Simulation summary

* amorphous form of Ga2O3, O atom (neighbours Ga at 1.90 Å (which has 5 O), Ga at 1.91 Å (5 O), Ga at 1.92 Å (4 O), Ga at 2.35 Å (6 O); 2.89 Å from the defect) at an O vacancy (charge +1; the missing O was bonded to 3 Ga; nearest metals Ga at 1.7 Å, Ga at 1.9 Å, Ga at 2.0 Å, Ga at 3.1 Å and Ga at 3.4 Å): LAK on r²SCAN geometries (remark: a learned potential made the glass; this form is never the stable one in HSE06) l = 0 component of the spin population in the atom's PAW augmentation sphere 0.005 electrons, on-site p spin magnetisation within the PAW radius 0.050 electrons